Formula & Symmetry & System & Method & Remark & Result \\
\hline
brownmillerite-type dicalcium aluminate & - & - & HSE & - & computed largest eigenvalue gap in the neighborhood of the Fermi level 5.310 eV; computed HOMO-LUMO energy gap ΔE$_{HL}$ 5.310 eV \\
OsHCl$_{6}$ & C2/m, no. 12 & iridium incorporated on the osmium sublattice, on 1 of 4 sublattice sites & HSE & doubtful & computed largest eigenvalue gap in the neighborhood of the Fermi level 0.818 eV \\